Simulation summary

* monoclinic HfO2 (P21/c), interstitial B, charge +1, C1 symmetry, atom: the defect's B, with 2 O and 3 Hf as neighbours: r2SCAN on-site force constant along the stiffest axis (all other atoms fixed) 34.1 eV/Å², middle eigenvalue of the on-site force-constant matrix with all other atoms held fixed 29.0 eV/Å², smallest eigenvalue of the on-site force-constant matrix with all other atoms held fixed 9.53 eV/Å²
* 4H-SiC, (S_C + N_C) complex, 4H polytype, charge +1, Cs symmetry, atom: the defect's N, with 4 Si as neighbours: r2SCAN on-site force constant along the stiffest axis (all other atoms fixed) 24.1 eV/Å², middle eigenvalue of the on-site force-constant matrix with all other atoms held fixed 19.5 eV/Å², smallest eigenvalue of the on-site force-constant matrix with all other atoms held fixed 9.48 eV/Å²
* Si, point defect H_i, charge +1, D3d symmetry, atom: the defect's H, with 2 Si as neighbours: r2SCAN on-site force constant along the stiffest axis (all other atoms fixed) 16.4 eV/Å², middle eigenvalue of the on-site force-constant matrix with all other atoms held fixed 0.34 eV/Å², smallest eigenvalue of the on-site force-constant matrix with all other atoms held fixed 0.33 eV/Å², decrease in harmonic zero-point energy on replacing hydrogen with deuterium 48 meV
* alpha-Al2O3 (R-3c), N on O's site next to Si on Al's site, charge 0, C1 symmetry, atom: the defect's Si, with 1 N and 5 O as neighbours: r2SCAN on-site force constant along the stiffest axis (all other atoms fixed) 33.9 eV/Å², middle eigenvalue of the on-site force-constant matrix with all other atoms held fixed 24.4 eV/Å², smallest eigenvalue of the on-site force-constant matrix with all other atoms held fixed 21.3 eV/Å²
* alpha-quartz SiO2, point defect N_O, charge -1, C1 symmetry, atom: the defect's N, with 2 Si as neighbours: r2SCAN on-site force constant along the stiffest axis (all other atoms fixed) 71.3 eV/Å², middle eigenvalue of the on-site force-constant matrix with all other atoms held fixed 14.4 eV/Å², smallest eigenvalue of the on-site force-constant matrix with all other atoms held fixed 5.11 eV/Å²
* beta-Si3N4, (V_N + Mg_Si) complex, charge +1, Cs symmetry, atom: the defect's Mg, with 3 N as neighbours: r2SCAN on-site force constant along the stiffest axis (all other atoms fixed) 23.8 eV/Å², middle eigenvalue of the on-site force-constant matrix with all other atoms held fixed 19.8 eV/Å², smallest eigenvalue of the on-site force-constant matrix with all other atoms held fixed 3.65 eV/Å²